Calculated properties

Hf3Zn2In, (101)-oriented slab, t_film ≈ 12 Å, surface ∥ parent {301}_tet, Cu replacing the outermost Zn by AM05 → density of states within about 0.2 eV of the Fermi level 0.975 states/eV per atom